Simulation summary

LDA gives the (100) surface of Fe3PtNi2 [Cmmm] (5.5 Å film) (remark: doubtful: it includes the strain energy of another functional's geometry) a specific surface energy of 3.2 J m⁻². BLYP predicts that the point defect V_{O}× (site 1 of 5) in K2TaNbO6 (potassium tantalum niobium oxide) [Pm] (30-atom simulation cell, with respect to the elemental phases) (remark: doubtful: it includes the strain energy of another functional's geometry) has a defect formation enthalpy ΔHf of 5.8 eV.